According to transition-state theory on ωB97M-V//r2SCAN+rVV10, the reaction O-H* + TaCl5 → O-TaCl4* + HCl on amorphous SiO2 with 4.1 OH/nm² (lateral cell area 1.45 nm², under 10 Pa of gas) (remark: r2SCAN+rVV10 missed its lab check on sticking probabilities; a lower path may exist; one patch of a glass that a learned potential made; the saddle may be that of another motion; the slab has a lower form) has a kB T² d ln k/dT for the reaction from the adsorbed state at 250 °C of 0.70 eV, a common logarithm of the forward reaction rate coefficient (per second, from the adsorbed state) at 250 °C of 8.3, a base-10 logarithm of the reverse rate coefficient in s⁻¹ at 250 °C of 6.8 and a log10 of the reaction probability per surface collision at 250 °C of 0.0. At the transition-state theory on rev-vdW-DF2//r2SCAN+rVV10 level, the reaction HfCp(NMe2)3 → C11H22HfN3* + H* (by C-H scission; HfCp(NMe2)3 = (cyclopentadienyl)tris(dimethylamido)hafnium) at a full inhibitor layer of pyridine (bound by pyridine → pyridine*; 2.5 per nm²) on Ru(0001) (clean surface) (lateral cell area 1.57 nm², under 10 Pa of gas) (remark: not checked against measurements; an unconfirmed saddle; with estimated vibrations) shows a kB T² d ln k/dT for the reaction from the adsorbed state at 250 °C of 0.85 eV, a common logarithm of the forward reaction rate coefficient (per second, from the adsorbed state) at 250 °C of 0.2 and a log10 of the reaction probability per surface collision at 250 °C of -12.2.